Calculated properties

Task: estimate the PBEsol result for tetragonal Ba₂TiPbO₆ in P4mm (remark: doubtful).
Answer: directionally averaged hole effective mass (harmonic mean) 1.121 mₑ

Task: estimate the LDA result for monoclinic In₂ScGa₂AlN₆ in Cm (+1% [001] uniaxial strain).
Answer: directionally averaged hole effective mass (harmonic mean) 1.123 mₑ

Q: What does LDA give for monoclinic BaPbZr₂O₆ in Pm?
A: The directionally averaged hole effective mass (harmonic mean) is 0.671 mₑ.

Task: estimate the r2SCAN result for tetragonal KLaZr₂Se₆ in P4/mmm (remark: doubtful: the gap is so narrow that the bands may be inverted).
Answer: directionally averaged hole effective mass (harmonic mean) 0.605 mₑ

Q: What does PBEsol give for cubic germanium(IV) nitride in I4̄3d ((111) in-plane biaxial strain of +1.5%)?
A: The directionally averaged hole effective mass (harmonic mean) is 1.418 mₑ, the ΔE vs. the undeformed cell is 6.575 meV atom⁻¹ and the mean in-plane stress σ_∥ (positive = tensile) is 6.351 GPa.

Task: estimate the LDA result for monoclinic ordered MoS₀.₂₅Se₁.₇₅ in Pm.
Answer: directionally averaged hole effective mass (harmonic mean) 0.917 mₑ

Q: What does r2SCAN give for Mg3ZnS4 in P3m1?
A: The directionally averaged hole effective mass (harmonic mean) is 0.650 mₑ.

Q: What does PBE give for an ultrathin sheet of ordered In₀.₇₅Ga₀.₂₅Se₀.₇₅S₀.₂₅ (biaxially strained in plane by +2.4%) (remark: doubtful)?
A: The directionally averaged hole effective mass (harmonic mean) is 2.629 mₑ.

Task: estimate the WC result for tetragonal ordered Hf₀.₅Zr₀.₅S₂ in P4̄m2.
Answer: directionally averaged hole effective mass (harmonic mean) 0.371 mₑ

Task: estimate the LDA result for orthorhombic Zn₂Cd₄SeTe₅ in Pmm2 ((010) in-plane biaxial strain of +2.4%) (remark: doubtful: the gap is so narrow that the bands may be inverted).
Answer: directionally averaged hole effective mass (harmonic mean) 0.089 mₑ

Task: estimate the PBE+D3(BJ) result for WMoSe4 in P-6m2 (+0.5% biaxial strain in the (0001) plane).
Answer: directionally averaged hole effective mass (harmonic mean) 0.848 mₑ, ΔE vs. the undeformed cell 0.624 meV atom⁻¹ and mean in-plane stress σ_∥ (positive = tensile) 1.112 GPa

Task: estimate the revTPSS result for Li2TaSbO6 in R-3.
Answer: directionally averaged hole effective mass (harmonic mean) 2.013 mₑ